Sr2RhTaO6 in I4/m was studied in HSE06, where its ε<sub>inf</sub> equals 4.97, its refractive index equals 2.23, its birefringence equals 0.006, its R (below E<sub>g</sub>) equals 0.145 and its high-frequency polarizability α<sub>∞</sub> equals 17.0 Å³ per formula unit. Within r²SCAN+U and HSE06, tavorite-type LiFe(SO<sub>4</sub>)F is found to have a frequency of the highest polar LO mode of 1252 cm⁻¹.